rev-vdW-DF2//r2SCAN+rVV10 gives the reaction RuCpEt(CO)2 → Ru(C5H5)Et(CO)* + CO (RuCpEt(CO)2 = dicarbonyl(cyclopentadienyl)(ethyl)ruthenium) on SiOCH, modeled as methylated amorphous SiO2 with 2.8 Si-CH3 and 1.4 OH per nm² (1.45 nm² supercell) (remark: r2SCAN+rVV10 missed its lab check on barriers; one patch of a glass that a learned potential made; the slab may have a lower form) an activation energy E_a referenced to the adsorbed state of 2.09 eV and a transition-state energy relative to the separated reactants of 1.39 eV.
r2SCAN+rVV10 gives a bilayer of WSSe (S-W-Se from the bottom) on MoSSe (S-Mo-Se from the bottom) with its upper layer shifted 1/6 of the cell's long diagonal from AbA AcA stacking (sites lettered from the bottom, anions in capitals, strained to a common lattice, AbA BaB is at 1/3) (remark: not checked against measurements) an energy measured from that of the AbA BaB registry of 43.91 meV per unit cell, an interlayer separation measured between the facing planes of atoms of 3.526 angstrom and an electrostatic potential step Δφ across the slab (vacuum above minus below) of 1420.6 mV.